{"compound": "Li₄GeS₂O₂", "space_group": "Cmcm", "method": "vdW-DF", "remark": "doubtful: the cell and its end members may not have kept one structure", "energy of mixing from Li4GeO4 and Li4GeS4 in the Cmcm structure [meV/atom]": 86.74}